Calculated properties

tetragonal Sr₂MgGa₄Sn₃ (space group No. 115) | DFT (r2SCAN) | Fermi-level DOS including spin-orbit effects: 0.31 per eV per atom
FeRhIr2 (space group I4/mmm) | DFT (r2SCAN) | Fermi-level DOS including spin-orbit effects: 0.72 per eV per atom | E_coh (SOC): 5.76 eV/atom
tetragonal SrIrAl₄Si₂ (space group No. 123) | DFT (r2SCAN) | Fermi-level DOS including spin-orbit effects: 0.20 per eV per atom
Ag2Ga3Sn (space group Cmcm) | DFT (r2SCAN) | Fermi-level DOS including spin-orbit effects: 0.34 per eV per atom
MgCu5Au7 (space group Imm2) | DFT (r2SCAN) | Fermi-level DOS including spin-orbit effects: 0.28 per eV per atom
HfTi3In4 (space group Pmma) | DFT (r2SCAN) | Fermi-level DOS including spin-orbit effects: 0.62 per eV per atom
cubic Ca₃Ir₄Ge₄ (space group No. 217) | DFT (r2SCAN) | Fermi-level DOS including spin-orbit effects: 0.58 per eV per atom
tetragonal BiInTaO₆ (space group No. 102) | DFT (r2SCAN) | Fermi-level DOS including spin-orbit effects: 0.19 per eV per atom
tetragonal Zr₂Nb₂Pt (space group No. 139) | DFT (r2SCAN) | Fermi-level DOS including spin-orbit effects: 0.89 per eV per atom | E_coh (SOC): 6.28 eV/atom
orthorhombic Ti₅NbPt₆ (space group No. 65) | DFT (r2SCAN) | Fermi-level DOS including spin-orbit effects: 0.72 per eV per atom | E_coh (SOC): 5.96 eV/atom
orthorhombic CaLa₃Sn₂ (space group No. 72) | DFT (r2SCAN) | Fermi-level DOS including spin-orbit effects: 0.38 per eV per atom
orthorhombic V₁₄WMo (space group No. 65) | DFT (r2SCAN) | Fermi-level DOS including spin-orbit effects: 1.17 per eV per atom